{"compound": "N solute at the Σ13 (510)/[001] symmetrical tilt grain boundary of bcc Mo", "system": "Γ = 1/0.76 atoms/nm²", "method": "r2SCAN meta-GGA", "remark": "this method missed its lab check", "segregation energy from an interstitial site in bulk Mo (negative if bound) (most stable site) [eV]": -1.93}